Calculated properties

r2SCAN predicts that SnZnN2 (Pna21, #33) (keeping the ZnGeN2 lattice) has an average nearest-neighbor distance ⟨d_NN⟩ of 1.930 Å and a Sn-site bond length averaged over the 4 nearest neighbours of 1.979 Å.

r2SCAN gives SnCu6Rb2Ge (R3m, #160) (keeping the Rb2Au6SnGe lattice) an average nearest-neighbor distance ⟨d_NN⟩ of 2.755 Å and an average first-shell bond length around the Cu site of 2.625 Å.